Simulation summary

r²SCAN gives LiRu3O8 (space group P21/c) a mh* along b of 1.4 m₀, a hole effective mass at 10 degrees from the crystallographic c direction of 2.5 m₀ and a hole effective mass at 10 degrees from the direction perpendicular to the bc plane of 3.4 m₀.